Computed values

r²SCAN+U, at the ground state's structure run on SrGdO2F [Pnma, orthorhombic] finished: estimated depth of the Ce³⁺ 5d level below the conduction band edge = -0.10 eV